At the rev-vdW-DF2 level, the band of the antisymmetric N-C stretch of CH3 bonded to N (mixed with the rock of CH3 bonded to N; bend of OH bonded to Si; the lower in wavenumber of 2 such; one mode per cell) at the reacting site before the step O-Hf(C5H5)(NMe2)2* → O-HfH(C5H5)(NMe2)* + MeN=CH2 (earlier: HfCp(NMe2)3 binds at O-H and loses NMe2 as HNMe2) on Q³ α-cristobalite SiO₂(101) surface (4.9 SiOH nm⁻²) (cell covering 1.6 square nanometres) (remark: not checked against measurements) shows an infrared intensity (per cell, field normal to the surface) of 0.7 km/mol.

According to r²SCAN+rVV10, the band of the antisymmetric deformation of SiH3 bonded to Si (4 modes per cell) at the reacting site after the step Si2H6(g) → SiH3* + SiH3* (at an adatom and the nearest rest atom (bare Si and bare Si)) on clean Si(111)-2×2 with adatoms (cell covering 1.5 square nanometres) (remark: not checked against measurements; this method's intensities are noisy on Si and Ge, and weak ones by twofold or more; the product may have lower forms) has an infrared intensity (per cell, field normal to the surface) of 2.8 km/mol.